First-principles data

1. orthorhombic NaB3O5 (sodium triborate) (Pccn), ISPIN = 1: r2SCAN+rVV10 volumetric mass density 2.63 g cm⁻³, cohesive energy (E_coh) 6.36 eV/atom [experiment: (Na2O)0.25(B2O3)0.75 (alloy, amorphous): density = 2.266 g/cm³ (annealed glass, batch composition, Archimedes in kerosene)]
2. orthorhombic YMnIn (Amm2): r2SCAN volumetric mass density 6.03 g cm⁻³, formation energy ΔEcp relative to the most competing phases 27 meV per atom, cohesive energy (E_coh) 3.64 eV/atom, N(EF) 0.33 per eV per atom